When cubic Mo₁₂RhPb₃ (Fm3̄) is calculated with MACE-MPA-0 (machine-learned potential), the polycrystalline transverse sound velocity is 2.584 km s⁻¹ and the Debye temperature from elastic wave velocities is 338.5 K.
When monoclinic Sr₃Au₂Pb₄ (C2/m) is calculated with PBEsol, the polycrystalline transverse sound velocity is 1.400 km s⁻¹ and the Debye temperature from elastic wave velocities is 150.7 K.
When monoclinic YSc₂AlInN₅ (C2/m) is calculated with SevenNet-0 (machine-learned potential), the polycrystalline transverse sound velocity is 4.107 km s⁻¹ and the Debye temperature from elastic wave velocities is 597.3 K.
When tetragonal BaSr₃CaZn (I4/mmm) is calculated with r2SCAN, the polycrystalline transverse sound velocity is 1.681 km s⁻¹ and the Debye temperature from elastic wave velocities is 155.0 K.